Calculated properties

α-cristobalite SiO2(101) surface with 4.9 single silanol groups per nm², Si atom (in H3OSi; bonded to 2 H and O, and to O of the surface) of the adsorbed product of the step O-SiH2I* + H2O → O-SiH2(OH)* + HI (earlier: SiH2I2 binds at O-H and loses I as HI), 0.61 nm⁻² coverage
functional: HSE06 ΔSCF on r2SCAN+rVV10 geometries
remark: not checked against measurements; the product may have lower forms
Si 2p3/2 core-level shift (CLS) referenced to Si with 2 H and 2 I neighbors in the free SiH2I2 molecule: -0.20 eV

Ru(0001), with a full layer of H in fcc hollows, Si atom (in I3Si; bonded to 3 I, and to Ru of the surface) of reacted SiI4 (split into I3Si (on Ru) and I (on Ru)), coverage 0.99 per nm²
functional: PBEsol ΔSCF on r2SCAN+rVV10 geometries
remark: not checked against measurements; other products may be lower
Si 2p3/2 CLS relative to Si coordinated to 4 I in an isolated SiI4 molecule, with the pre-adsorption surface work function added: -2.79 eV